crystal	case	method	remark	parent-crystal ΔE vs. bulk monoclinic (P21/c) [meV per cation]
polar o-phase (Pca21) Hf₀.₅Zr₀.₅O₂ (101) film with 8 layers of metal ions and vacuum on both sides	polar c axis, layer-by-layer Hf/Zr ordering, 1 adsorbed NH₃ per face per 37 Å² surface unit cell	PBEsol on r²SCAN+rVV10 geometries	not checked against measurements	55.2